Simulation summary

| compound | system | theory | remark | result |
|---|---|---|---|---|
| a free-standing (010) film of 6 cation layers cut from polar orthorhombic (Pca21) HfO2 | polar axis c, with 2 × (O added as a peroxide) on each face per 26 Å² cell | PBEsol on r2SCAN+rVV10 geometries | not checked against measurements; the bare film is only metastable | energy change from the bare film (per O added as a peroxide, taking up O2, negative if favorable) 0.041 eV |
| a free-standing (101) film of 8 cation layers cut from polar orthorhombic (Pca21) Hf0.5Zr0.5O2 | polar axis c, Hf and Zr in alternate planes, at +3% biaxial strain, with 1 × (OH⁻ added on the positive face and H⁺ added on the negative face) per 39 Å² cell | HSE06 on r2SCAN+rVV10 geometries | not checked against measurements; includes the effect of the field from its faces' net charge; the bare film is only metastable | energy change from the bare film (per pair of charges put on the faces, taking up H2O, negative if favorable) -2.180 eV |
| vacuum-separated ZrO2 (011) slab containing 8 cation planes and constructed from the non-centrosymmetric orthorhombic structure (space group Pca2_1) | c-axis polarization, per 38 Å² cell: 2 extra F⁻ on the positive side, 2 F in place of O on the negative side | r2SCAN+rVV10 | not checked against measurements; includes the effect of the field from its faces' net charge; the bare film is only metastable; it may have no barrier to the lower form; only metastable | energy change from the bare film (per pair of charges put on the faces, taking up HF and giving off H2O, negative if favorable) -2.810 eV |